Crystal & System & Theory & Product-state bond length of the newly formed Si–Ge bond [Å] \\
\hline
Ge(001)-2x1:H & reaction SiCl4(g) + H* → SiCl3* + HCl(g) (exchange with a surface group; the two bonds swap partners) at a surface Ge atom, lateral cell area of 2.56 nm² & r2SCAN+rVV10 & 2.37 \\